Calculated properties

## amorphous phase of InGaZnO₄ (270 K/ps quench), In atom (neighbours O at 2.10, 2.16, 2.22, 2.23, 2.24 and 2.27 Å; nearest metal Zn at 3.10 Å; 5.0 Å from the defect) at an O vacancy (charge +1; the missing O was bonded to 2 In, 1 Ga and 1 Zn; nearest metals Ga at 1.9 Å, Zn at 2.0 Å, In at 2.2 Å, In at 2.3 Å and Ga at 3.7 Å)
LAK on r²SCAN geometries results
remark: not checked against measurements; a learned potential made the glass; it may ionize in a larger cell; the isotropic part lacks core polarization; this form is never the stable one in HSE06
¹¹⁵In isotropic hyperfine coupling constant: 208 MHz
A_min(¹¹⁵In) (hyperfine principal value of smallest magnitude): 205 MHz
principal hyperfine parameter A_ii of ¹¹⁵In (second largest in magnitude): 205 MHz
¹¹⁵In hyperfine coupling tensor principal component (largest in magnitude): 215 MHz